Calculated properties

With DFT-r2SCAN, we obtain for barium replacing strontium in ordered Sr0.125Ca0.875 (space group No. 225) (sublattice concentration 1/4) a near-Fermi-level density of states (DOS, window half-width ≈ 0.4 eV) of 1.123 states/eV per atom.
Calculations on a sheet of TaMoS3Se (space group Pmc21) (1 layer) with HSE06+D3(BJ) yield a near-Fermi-level density of states (DOS, window half-width ≈ 0.2 eV) of 0.268 states/eV per atom.
With r2SCAN+rVV10, we obtain for Y5Ir4Ni (110) (space group No. 123) (9.4 Å thin film) an E_vac − EF of 3.63 eV.
With r2SCAN-L, we obtain for Ti substituting for Pt in NiAs-type PtSn (space group P63/mmc) (1 in 16) (remark: doubtful: it includes the strain energy of another functional's geometry) a ΔE_sub of 1.06 eV.